## one H2 molecule on free-standing monolayer h-BN with a divacancy, physisorbed
HSE06-D3(BJ) on r²SCAN+rVV10 geometries results
remark: the molecule can also react with the sheet
calculated gap between the filled and empty levels at Γ (in a periodic sheet of 70 atoms): 3.49 eV